AMSET without the carriers' screening of phonons (r2SCAN's bands fitted to HSE06's, with spin-orbit coupling) gives AgAlGeSe4 in I-4 a fraction of hole scattering due to polar phonons in the pure crystal at 600 K of 90 %, an AMSET peak σS² along the most favorable axis divided by σS² along the least favorable axis at equal p-type doping and 600 K of 1.3, a (S²σ)_max for hole doping along the highest-PF axis (AMSET, T = 600 K) of 14.3 μW/(cm K²), a p-type conductivity at p = 10¹⁹ cm⁻³ and 600 K (AMSET) of 5 S/cm and a μ_h (p = 10¹⁹ cm⁻³, 600 K, AMSET) of 3 cm2/V·s.
an optimally tuned hybrid with spin-orbit coupling predicts that CdSiP2 in I-42d has a calculated VBM–CBM gap of 2.10 eV. Experimentally, it has a band gap of 2.2 eV (chalcopyrite, 298 K).
DFT-r2SCAN gives Au2MgLi3 in C2/m a shear modulus μ of 19 GPa and a Young's modulus E of 51 GPa.
DFT-r2SCAN predicts that MoGdO4Br in P-1 has a volume per atom of 18.1 Å3/atom.
r2SCAN+rVV10 gives Zn3BeTe4 in P-43m a volume per atom of 26.7 Å3/atom.
r2SCAN+rVV10 gives Cu2ZnSiTe3S in P1 a ρ_calc of 5.54 g/cm^3, an energy above the lowest-energy combination of other phases of 42 meV atom⁻¹ and a cohesive energy (E_coh) of 3.46 eV per atom.
DFT-r2SCAN predicts that Ba3MgTa2O9 in P-3m1 has a r2SCAN-BTE κ_l ∥ a at 300 K of 6.40 W/(m·K), a BTE-calculated b-direction phonon thermal conductivity κ_ph at 300 K in r2SCAN of 6.40 W/(m·K), a c-axis lattice thermal conductivity at 300 K from the Boltzmann transport equation with r2SCAN of 5.55 W/(m·K), a mean free path above which phonons carry half of the heat at 300 K (Boltzmann transport, r²SCAN) of 28.1 nm, a Tr(κ_L)/3 of the isotopically pure material at 300 K (BTE, r2SCAN functional) of 6.15 W/(m·K) and a 4ph scattering rate Γ_4ph normalised by the total rate for heat-carrying modes at 300 K (BTE with r2SCAN force constants) of 5.0 %.
DFT-r2SCAN gives Al6MoO12 in R-3 a net spin moment of 0.00 μ_B/atom.
DFT-r2SCAN gives B2 ZnZr a shear modulus μ of 53 GPa and a Young's modulus E of 138 GPa.
DFT-HSE06 gives La4Si3 in I-43d a Λ at κ_cum/κ_L = 0.5 (HSE06 phonon BTE, 300 K) of 40.3 nm and a HSE06-BTE ratio of four-phonon to total scattering for heat-conducting modes at T = 300 K of 5.3 %.
r2SCAN+rVV10 gives In11S16 in P-4m2 a ρ_calc of 4.64 g/cm^3, an energy above the lowest-energy combination of other phases of 17 meV atom⁻¹, a cohesive energy (E_coh) of 3.65 eV per atom and an electronic density of states at the Fermi level N(E_F) of 0.14 per eV per atom.
DFT-r2SCAN predicts that VNb2C2 in C2/m has a ρ_calc of 7.09 g/cm^3, an energy above the lowest-energy combination of other phases of 39 meV atom⁻¹, a cohesive energy (E_coh) of 7.16 eV per atom and an electronic density of states at the Fermi level N(E_F) of 0.41 per eV per atom.
a model fitted to full electron-phonon transport (PBEsol, on bands fitted to HSE06's) gives ZnMgS2 in Pna21 (carriers: electrons) a maximum power factor S²σ with electrons as carriers of 3.6 μW/(cm K²).
DFT-HSE06 predicts that NdK3Sb2O6 in P-3m1 (remark: 4f levels left out) has a calculated VBM–CBM gap of 3.93 eV.
r2SCAN, with independent particles gives Ni4Zr3As4 in Pm (gap: HSE06) a thickness giving an optical density (OD) of 3 at a wavelength of 193 nm of 52 nm, a thin-film refractive index (n) at λ = 193 nm of 2.03 and a 193 nm k value of the film of 2.03.
DFT-r2SCAN gives a (100) slab of dysprosium monoselenide in Fm-3m a vacuum work function of 2.72 eV.